[r2SCAN+U, scaled to measurement] monoclinic TaMgLaSrO6 in P21, #4: Mn²⁺ luminescence energy from r2SCAN+U = 1.60 eV